Computed values

ordered Hf0.5Zr0.5O2 in Pc, monoclinic, Ge-for-Hf substitution, an ordered alloy, in its lowest form at each charge
functional: hybrid DFT (HSE06)
remark: not checked against measurements
transition level above the valence band top at a hydrostatic volume change of -1.5% (0/-2): 4.023 eV
transition level above the valence band top at a hydrostatic volume change of +1.5% (0/-2): 3.814 eV
transition level above the valence band top at -2% biaxial strain in the (001) plane (0/-2): 4.104 eV
transition level above the valence band top at +2% biaxial strain in the (001) plane (0/-2): 3.782 eV
transition level above the valence band top at -1% strain under uniaxial stress along [100] (0/-2): 3.891 eV
transition level above the valence band top at +1% strain under uniaxial stress along [100] (0/-2): 3.935 eV

the gas-phase addition RuOF4 + HCl → Ru(OH)ClF4
functional: transition-state theory with Eckart tunneling on PW6B95-D3(BJ)//ωB97X-D3(BJ)
remark: not checked against measurements; spin-contaminated; needs a change of spin, so may be far slower; may be far slower at low pressure
log10 of the rate constant in cm³ molecule⁻¹ s⁻¹ (100 °C, triplet path, high-pressure limit): -28.7
log10 of the rate constant in cm³ molecule⁻¹ s⁻¹ (200 °C, triplet path, high-pressure limit): -25.2
log10 of the rate constant in cm³ molecule⁻¹ s⁻¹ (300 °C, triplet path, high-pressure limit): -22.8
log10 of the rate constant in cm³ molecule⁻¹ s⁻¹ (400 °C, triplet path, high-pressure limit): -21.2

RuSi in Pm-3m, free-standing 1.02 nm thick (100) film, 7 atomic layers, both faces Si-terminated, 300 K, current along [010]
functional: RPBE on rescaled r2SCAN geometries
remark: not checked against measurements; functionals differ widely on its moments
ballistic conductance per width (Fermi level shifted by -0.2 eV): 9.64 G₀/nm
ballistic conductance per width (Fermi level shifted by -0.1 eV): 10.8 G₀/nm
ballistic conductance per width (Fermi level shifted by +0.1 eV): 11.3 G₀/nm
ballistic conductance per width (Fermi level shifted by +0.2 eV): 10.4 G₀/nm

Al2O3/Al0.25Ga0.75N(0001), Al atom (bonded to 4 O at 1.74 to 1.79 Å; 2.2 Å from the defect's centre; 4.8 Å into the amorphous Al2O3 from the interface at the Ga face (0001) of Al0.25Ga0.75N) at an O vacancy (charge +2; 3.9 Å into the amorphous Al2O3 from the interface at the N face (000-1) of Al0.25Ga0.75N) in a stack
functional: HSE06 ΔSCF
remark: atoms' shifts narrowly missed their lab check; one small model of the interface; the glass has partly ordered; includes a wider rearrangement of the stack; atoms move off their sites; the frozen core made Al's shifts 12% off in test molecules; includes this model's interface dipole
core-level Al 2p binding-energy shift (relative to the mean line inside the Al0.25Ga0.75N without the defect): 1.76 eV